First-principles data

| crystal | space group | system | theory | remark | WF [eV] |
|---|---|---|---|---|---|
| tetragonal Mg7Sn(100) | I4/mmm | 4.5 Å thin film | HSE06 hybrid DFT | - | 3.74 |
| hexagonal scandium monoselenide(11-20) | P63/mmc | 3.7 Å thin film | vdW-DF-cx | - | 3.85 |
| orthorhombic SrInP(100) | Pnma | 11.1 Å thin film | DFT (PBEsol) | - | 3.94 |
| Ag8Zn2Ga | - | (001) film, about 12 Å thick (on the ordered crystal's own axes), with Li for the outermost Ag | DFT (PBEsol) | - | 3.32 |
| monoclinic Nb3WMo6(010) | P21/m | 4.5 Å thin film | DFT (PBEsol) | - | 4.47 |
| orthorhombic Rb2TiF5(010) | Immm | 6.3 Å thin film | DFT-LDA | - | 2.18 |
| ErS | Fm-3m | (001) surface, 10.9 Å film | DFT (PBEsol) | not the ground state | 2.47 |
| rhombohedral Gd2CCl(11-20) | R-3m | 3.6 Å thin film | HSE06 hybrid DFT | - | 3.04 |
| tetragonal WMo2Co2(110) | I4mm | 10.9 Å thin film | HSE06 hybrid DFT | - | 4.95 |
| cubic Nb3Cr(110) | Fm-3m | 11.2 Å thin film | DFT (PBEsol) | - | 4.59 |
| K2NiF4-type distrontium ruthenate(001) | - | 12.7 Å thin film | r2SCAN meta-GGA | - | 2.54 |
| rhombohedral Zr3TiTe8 | R-3m | two-dimensional structure, 2L | rVV10 | - | 5.05 |
| orthorhombic V4NiGa(010) | Cmmm | 6.2 Å thin film | DFT (PBEsol) | - | 5.26 |
| monoclinic Zr5NO2(110) | C2/c | 9.8 Å thin film | r2SCAN meta-GGA | - | 3.12 |
| tetragonal Ag3CuAl3(110) | I4mm | 8.4 Å thin film | HSE06 hybrid DFT | doubtful: the k-mesh, or the interpolation on it, may be too coarse | 4.41 |
| Mg3In2Ga | - | (010) slab, approximately 14 Å in thickness, {110}-oriented in the parent tetragonal frame, germanium in place of the outermost gallium | r2SCAN meta-GGA | - | 3.78 |
| ZrAu2 | I4/mmm | (100) surface, 3.5 Å film | r2SCAN meta-GGA | - | 4.74 |
| monoclinic Y6GeTe3Se2(010) | C2/m | 18.6 Å thin film | DFT (PBEsol) | - | 2.90 |
| monoclinic Mg2Pd2In3(100) | C2/m | 13.7 Å thin film | r2SCAN meta-GGA | - | 4.06 |
| tetragonal Sr2Pd4As3(100) | I-4m2 | 6.4 Å thin film | r2SCAN meta-GGA | - | 3.86 |
| tetragonal ScGeO(100) | P4/nmm | 3.7 Å thin film | mBEEF | - | 4.46 |
| monoclinic In2B2As3Sb(010) | Cm | 5.6 Å thin film | DFT (PBEsol) | - | 4.94 |
| Sc4Te4Se | C2/m | (110) surface, 15.1 Å film | DFT (PBEsol) | - | 3.76 |
| TiTa2Ru4Al | - | (110) slab, thickness ~9 Å, Ir replacing the outermost Al atoms | r2SCAN meta-GGA | - | 4.73 |